Calculated properties

Within HSE06, CdK2GeSe3S (Cm) is found to have an electron effective mass of 0.50 m_e.

Within rVV10, InScS3 (Cmc2_1) (remark: doubtful) is found to have an electron effective mass of 1.35 m_e.

LiCd2GaTe4 (I-42m) was studied in r²SCAN, where its electron effective mass equals 0.16 m_e.

V2MgO5 (Cmcm) was studied in r2SCAN+D3(BJ), where its electron effective mass equals 2.70 m_e.